RuCa₃NaO₆ in #167, temperature: 300; HSE06 hybrid DFT (remark: without scattering by spins); phonon thermal conductivity in the direction of highest conductivity at room temperature from HSE06 Boltzmann transport calculations: 4.99 W/(m·K); average isotopically pure lattice thermal conductivity at room temperature (BTE, HSE06): 4.35 W/(m·K); κph(300 K) along a from HSE06 Boltzmann transport calculations: 4.00 W/(m·K); HSE06-BTE κl ∥ b at room temperature: 4.00 W/(m·K); lattice thermal cond. κ_latt ∥ c (T = 300 K, HSE06, Boltzmann eq.): 4.99 W/(m·K)
zinc metagermanate ilmenite; an optimally tuned hybrid with spin-orbit coupling; computed band gap Eg: 5.11 eV
C15 Ni₂Hf; r2SCAN meta-GGA; root mean square Fermi velocity: 2.95 10⁵ m/s; Drude plasma frequency for E ∥ a: 3.12 eV; plasma frequency along the b axis: 3.12 eV; ωp,c: 3.12 eV
wurtzite GaN in P63mc, temperature: 300; HSE06 hybrid DFT; phonon thermal conductivity in the direction of highest conductivity at room temperature from HSE06 Boltzmann transport calculations: 236.68 W/(m·K); average isotopically pure lattice thermal conductivity at room temperature (BTE, HSE06): 319.40 W/(m·K); Γ_4ph/Γ_total of heat-carrying modes (300 K, BTE, HSE06): 6.0 %; mean free path above which phonons carry half of the heat at room temperature (Boltzmann transport, HSE06): 353.5 nm; κph(300 K) along a from HSE06 Boltzmann transport calculations: 236.68 W/(m·K); HSE06-BTE κl ∥ b at room temperature: 236.68 W/(m·K); vs experiment: thermal conductivity = 2 W/(cm K) (single crystal, 1e+18 carriers per cm³, in the basal plane, 298 K, n-type, laser flash)
CdSc2O4 in Fd-3m; r2SCAN, of the electrons alone, at long wavelengths; n_max − n_min: 0.000; refr. index: 2.049
CuHf₄Si₄ in #12; r2SCAN meta-GGA; volume: 16.3 A^3/atom
Ni₂Ta in #139; r2SCAN, for the best-conducting or the mean polarisation; photon energy at which the interband ε2 reaches 1 for the best-conducting or the mean polarization: 0.36 eV
Zr₃Si in #86; r2SCAN meta-GGA; hyperbolic window width ΔE: 0.00 eV; C*: 5; L* value: 78; a*: 1; color coordinate b*: 5.2; lowest of the three principal plasma energies: 1.40 eV
In₃AsSe₃ in #8; r2SCAN+rVV10; shear modulus μ: 17 GPa; elastic modulus: 43 GPa
montroydite (mercury monoxide) in #62; HSE06, on the structure from r2SCANh, of the electrons alone, at long wavelengths; refractive index from the HSE06 hybrid functional: 2.199; HSE06-calculated refractive-index anisotropy Δn: 0.429; vs experiment: refractive index = 2.5 (montroydite, orthorhombic, at 589 nm, single value), size of the birefringence = 0.28 (montroydite, at 671 nm, greatest minus least index, Li light)
Sn₂Zn₂SbAs₃ in #5; HSE06 hybrid DFT; computed band gap Eg: 0.51 eV
Ba6PdAu2 in Pnnm; r2SCAN meta-GGA; shear modulus μ: 8 GPa; elastic modulus: 20 GPa
IrFeCuS₄ in #74; r2SCAN meta-GGA (remark: only rough, in a semimetal); ratio of the two largest principal plasma energies (smaller/larger): 0.52
CoCu₂O₄ in #227; r2SCAN+U; phonon mean free path at 50% cumulative lattice thermal conductivity at room temperature (BTE, r2SCAN+U): 202.0 nm; Γ_4ph/Γ_total of heat-carrying phonons at room temperature (r2SCAN+U, BTE): 4.0 %
AlIn₃Sb₄ in #215; r2SCAN+rVV10 with the gap of HSE06, with independent particles; extinction coefficient k of the film at 193 nm: 2.28; refractive index n of the film at 193 nm: 0.84
CrBeLa₃S₇ in #173; HSE06 hybrid DFT; computed direct band gap: 2.18 eV
CoVSb in #216; r2SCAN meta-GGA; formation energy from the elements: -0.18 eV per atom
PbBiVO5 in C2/m; Meep, on r2SCAN with the gap of HSE06; wire-grid polarisation extinction ratio for 248 nm light: 19.2 dB; transmittance of the wire-grid polariser at a wavelength of 248 nm: 49 %
Ra₂MnO₆H₆ in #14; r2SCAN+U; maximum local magnetic moment: 4.23 μ_B; μ_0M_s: 0.00 T; energy of the lowest non-ferromagnetic order relative to the ferromagnetic state: -2 meV per magnetic atom
Hf₂ScN₃ in #12; r2SCAN meta-GGA; magnetization M: 0.00 μ_B/atom
AlZnSbTe in #31; Meep, on r2SCAN with the gap of HSE06; zone efficiency of a planar lens at 365 nm: 11.1 %
iron trialuminide (FeAl₃) in #136; Boltzmann equation in the hybrid HSE06; off-diagonal share of the lattice thermal conductivity at room temperature in an HSE06 BTE calculation: 3.74 %; max-to-min anisotropy ratio of the phonon thermal conductivity at room temperature from HSE06 BTE calculations: 1.24; lowest principal lattice thermal conductivity (LTC) at room temperature from an HSE06 phonon BTE calculation: 8.92 W/(m·K); mean relative phonon linewidth at room temperature (HSE06): 1.0 %; average lattice thermal conductivity at room temperature (HSE06): 10.34 W/(m·K); vs experiment: FeAl3 (C2/m): thermal conductivity = 7.95 W/(m K) (thin reaction layer between steel and cast Al)
Y3Bi2Te in P-3m1; r2SCAN+rVV10, for the best-conducting or the mean polarisation (remark: above a zero of ε1 at 0.98 eV that is too damped to count); energy of the first plasmon for the polarisation of highest conductivity or averaged over polarisations: 15.25 eV
Ti₈O₁₃ in #148; TASK; computed Eg,dir^TASK − Eg,fund^TASK: 0.13 eV